Simulation summary

the gas-phase reaction TiEt4 + H2S → TiEt3(SH) + C2H6
functional: transition-state theory on ωB97M-V//PBE0-D3(BJ)
remark: not checked against measurements; the barrier from the reactants' complex may be much higher
log10(k′/s⁻¹), with k′ the pseudo-first-order rate constant at 100 Pa co-reactant and 200 °C: -2.9
log10(k′/s⁻¹), with k′ the pseudo-first-order rate constant at 100 Pa co-reactant and 300 °C: -2.2
log10(k′/s⁻¹), with k′ the pseudo-first-order rate constant at 100 Pa co-reactant and 400 °C: -1.7

gas-phase reaction MoCl4(NCMe)2 + H2 → MoHCl3(NCMe)2 + HCl, NCMe: acetonitrile
functional: transition-state theory on ωB97M(2)//PBE0-D3(BJ)
remark: not checked against measurements; oxidative addition wasn't searched
log10(k′/s⁻¹), with k′ the pseudo-first-order rate constant at 100 Pa co-reactant and 200 °C: -10.8
log10(k′/s⁻¹), with k′ the pseudo-first-order rate constant at 100 Pa co-reactant and 300 °C: -8.2
log10(k′/s⁻¹), with k′ the pseudo-first-order rate constant at 100 Pa co-reactant and 400 °C: -6.3

gas-phase reaction Ir(iPr-amd)(chd) + NH3 → Ir(NH2)(chd) + HiPr-amd, chd: 1,3-cyclohexadiene, iPr-amd: N,N'-diisopropylacetamidinato
functional: transition-state theory on PBE0-D3(BJ)//ωB97M-V
remark: not checked against measurements; the saddle lies below the separated products; the barrier from the reactants' complex may be much higher
log10(k′/s⁻¹), with k′ the pseudo-first-order rate constant at 100 Pa co-reactant and 200 °C: -1.3
log10(k′/s⁻¹), with k′ the pseudo-first-order rate constant at 100 Pa co-reactant and 300 °C: -0.7
log10(k′/s⁻¹), with k′ the pseudo-first-order rate constant at 100 Pa co-reactant and 400 °C: -0.3

gas-phase reaction Sc(OtBu)3 + NH3 → Sc(NH2)(OtBu)2 + tBuOH
functional: transition-state theory on ωB97M(2)//PBE0-D3(BJ)
remark: not checked against measurements; the saddle lies below the separated products; the reactants first form a complex; the barrier from the reactants' complex may be much higher
log10(k′/s⁻¹), with k′ the pseudo-first-order rate constant at 100 Pa co-reactant and 200 °C: -1.1
log10(k′/s⁻¹), with k′ the pseudo-first-order rate constant at 100 Pa co-reactant and 300 °C: 0.5
log10(k′/s⁻¹), with k′ the pseudo-first-order rate constant at 100 Pa co-reactant and 400 °C: 1.6